Calculated properties

We ran PET-OMAD-S (machine-learned potential) on caesium silver antimony chloride double perovskite and found that its longitudinal sound velocity v<sub>l</sub> (polycrystalline) is 3.299 km/s, its shear sound speed (polycrystalline) is 1.605 km/s and its θ<sub>D</sub> from elastic constants is 173.7 K.

When rock-salt CaS (Fm-3m) is calculated with PBE, the longitudinal sound velocity v<sub>l</sub> (polycrystalline) is 6.554 km/s, the shear sound speed (polycrystalline) is 3.932 km/s and the θ<sub>D</sub> from elastic constants is 453.6 K.

We ran PBEsol on RuTe2 (Pa-3) and found that its longitudinal sound velocity v<sub>l</sub> (polycrystalline) is 5.165 km/s, its shear sound speed (polycrystalline) is 3.042 km/s and its θ<sub>D</sub> from elastic constants is 360.4 K.

We ran PBEsol on cubic BN (boron nitride) (No. 216) (biaxially strained by -4.5% in the (001) plane) and found that its longitudinal sound velocity v<sub>l</sub> (polycrystalline) is 16.86 km/s, its shear sound speed (polycrystalline) is 10.70 km/s and its θ<sub>D</sub> from elastic constants is 1989 K. Experiment gives unstrained BN (cubic, F-43m) a longitudinal speed of sound of 16365 m/s (polycrystal, sintered single-phase compact). Experiment gives unstrained BN (zinc blende, F-43m) a transverse speed of sound of 10780 m/s (average calculated from measured elastic moduli). Experiment gives unstrained BN (zincblende, F-43m) a Debye temperature of 1700 K.